First-principles data

Task: estimate the r2SCAN+SOC result for Sr6RhGa2 (P-62m).
Answer: electronic DOS in a window of about ±0.2 eV centered on the Fermi energy 0.576 states/eV per atom

Q: What does r2SCAN give for a Sc_Ti center (site 4 of 5) in Nb3Ti5C8 (R3m, #160) (dopant: Sc, 20%)?
A: The electronic DOS in a window of about ±0.4 eV centered on the Fermi energy is 0.242 states/eV per atom.

Task: estimate the HSE06 result for Co2Pt2NiAl(110) (P4mm, #99) (slab thickness = 7.6 Å).
Answer: work function 4.73 eV

Q: What does PBEsol give for a Sn_Al center in Y3AlC3 (Pmma, #51) (1/4 substitution)?
A: The substitution energy is -0.33 eV.

Task: estimate the r2SCAN+SOC result for AuCu2SiS4(100) (I-42m, #121) (slab thickness = 5.4 Å).
Answer: work function 6.18 eV

Q: What does r2SCAN give for a neutral V_Ge center in SnPtGe (F-43m, #216) (relative to the pure elements, supercell of 24 atoms) (remark: doubtful)?
A: The defect formation enthalpy ΔHf is 0.14 eV.

Task: estimate the r2SCAN+D4 result for CdZnSSe(100) (Pmn21, #31) (slab thickness = 6.1 Å).
Answer: surface energy 0.52 J m⁻²

Task: estimate the r2SCAN+D3(BJ) result for a nanosheet of MgWO4 (C2/c, #15) (1L).
Answer: EA 4.23 eV

Q: What does r2SCAN+SOC give for Sc2HfB6(10-10) (P6/mmm, #191) (slab thickness = 18.8 Å)?
A: The electronic DOS in a window of about ±0.2 eV centered on the Fermi energy is 0.270 states/eV per atom.

Task: estimate the r2SCAN result for the (11-20) surface of NiAgF2 (R-3m) (7.3 Å film).
Answer: total magnetic moment per atom 0.47 Bohr magnetons per atom

Q: What does PBEsol give for Zn3BN3 (P4/mmm, #123)?
A: The volume per atom is 10.3 A^3/atom.

Q: What does r2SCAN give for a P_Ga center in zinc-blende GaAs (F-43m, #216) (1/16 substitution)?
A: The a is 5.685 Å, the mean dopant-site bond length (CN = 4) is 2.527 Å and the change in average atomic volume is 0.982 %.

Q: What does PBEsol give for a neutral V_Cu center (8-fold site) in AgCu2Al (P4mm, #99) (relative to the pure elements, supercell of 32 atoms)?
A: The defect formation enthalpy ΔHf is 0.82 eV.

Task: estimate the r2SCAN+D3(BJ)+SOC result for a neutral B interstitial in MgZrPd (P31m) (27-atom cell, from the pure elements) (remark: doubtful: it includes the strain energy of another functional's geometry).
Answer: defect formation enthalpy ΔHf -0.18 eV

Q: What does r2SCAN-L give for a Te_Sb center in In2Al2P3Sb (R3m, #160) (1/4 substitution)?
A: The electronic DOS in a window of about ±0.4 eV centered on the Fermi energy is 0.210 states/eV per atom.

Task: estimate the r2SCAN+SOC result for a neutral Te_Sn center (next to 6 Se) in AgSn2TeSe3 (R-3m, #166) (relative to the pure elements, supercell of 28 atoms) (remark: doubtful: it includes the strain energy of another functional's geometry).
Answer: defect formation enthalpy ΔHf 1.52 eV

Task: estimate the PBEsol result for YLuO3 (R-3).
Answer: GH 68.09 GPa, VRH Young's modulus 178.0 GPa, c11 278.3 GPa, c12 139.6 GPa and c13 99.55 GPa

Task: estimate the PET-OMat-S (machine-learned potential) result for Cu2HfSe2Te (C2/m, #12) (remark: without LO-TO splitting).
Answer: highest optical phonon frequency at Γ 237 1/cm

Q: What does r2SCAN give for an Au_Al center in Heusler NbRu2Al (1/8 substitution)?
A: The substitution energy is 3.12 eV.

Task: estimate the MS-B86bl result for Ce3UB3C5 (Pmm2, #25) (remark: doubtful: it includes the strain energy of another functional's geometry).
Answer: U4B3C5–Ce4B3C5 mixing energy (Pmm2 endmembers as reference) 23.89 meV/atom

Q: What does r2SCAN give for SrScAs(100) (I4/mmm, #139) (slab thickness = 4.4 Å)?
A: The electronic DOS in a window of about ±0.2 eV centered on the Fermi energy is 1.734 states/eV per atom.

Q: What does MACE-MPA-0 (machine-learned potential) give for a Pb_In center (site 4 of 6) in Au5Ag2In6Sb2 (P1, #1) (1/12 substitution)?
A: The substitution energy is 0.26 eV.

Q: What does r2SCAN+SOC give for the (100) surface of Zr2Pt2Ga (C2/c) (4.4 Å film)?
A: The work function is 3.62 eV.

Task: estimate the HSE06 result for a Si_Ge center in wurtz-stannite Ag2CdGeS4 (1/4 substitution).
Answer: substitution energy -1.00 eV